Computed values

formula, space group, system, method, remark, result
Hf4GeC2P, P-6m2, -, HISS, -, D(E) averaged from about 0.4 eV below to about 0.4 eV above EF 0.240 states/eV per atom
K2MnGeF6, R-3, "Al replacing Ge, substituted fraction x = 1/4", DFT (r2SCAN), doubtful, total spin moment per cell 21 μ_B
K2TeI4, I4/mmm, -, DFT-PBEsol, -, directional harmonic mean hole mass ⟨1/mh*⟩⁻¹ 2.385 m₀; Voigt–Reuss–Hill shear modulus 4.79 GPa; Young's modulus (Voigt–Reuss–Hill average) 12.29 GPa; C11 25.90 GPa; C12 5.72 GPa; C13 2.88 GPa
Ba6SnGeO2, Fm-3m, -, DFT (LDA), -, calculated energy gap 0.0 eV